First-principles data

With HSE06 + spin-orbit coupling, we obtain for the junction between Si0.75Ge0.15625Sn0.09375 and Si0.46875Ge0.53125, pseudomorphic on Si0.75Ge0.25(110) a conduction-band offset (Si0.46875Ge0.53125 minus Si0.75Ge0.15625Sn0.09375) of 0.213 eV, a valence-band offset (Si0.75Ge0.15625Sn0.09375 minus Si0.46875Ge0.53125) of 0.000 eV, a theoretical band gap of Si0.75Ge0.15625Sn0.09375 of 0.622 eV and a theoretical band gap of Si0.46875Ge0.53125 of 0.836 eV. Calculations on a film of Ni(111) on Rb2P3(111) with r²SCAN+rVV10 yield a shortest interatomic distance across the interface of 2.10 angstrom and a potential step due to the interface dipole of 3.26 eV. Calculations on TiSb2 on GaAs(110) with DFT (r2SCAN) yield an interfacial energy γ of 0.98 J/m2. Calculations on PdSi on a Si(100) substrate, with segregated Sc with DFT (r2SCAN) yield an interfacial energy γ of 0.65 J/m2. Calculations on CaAl4O7(110) with a TiS3(001) overlayer with r²SCAN+rVV10 with HSE06 band edges yield a valence-band offset (TiS3 minus CaAl4O7) of 1.00 eV and a conduction-band offset (TiS3 minus CaAl4O7) of -3.79 eV. Calculations on a film of YScO3(110) on BaNiO3(10-10) with r²SCAN+rVV10 yield a work of separation (WoS) of 1.13 J/m2, a shortest interatomic distance across the interface of 2.35 angstrom and a potential step due to the interface dipole of 1.03 eV. With DFT (r2SCAN), we obtain for NbPt2 on a ZnO(10-10) substrate an interfacial energy γ of 1.30 J/m2. With r²SCAN+rVV10, we obtain for a film of PbZrO3(100) on SiO2(100) [P41212] a shortest interatomic distance across the interface of 1.59 angstrom.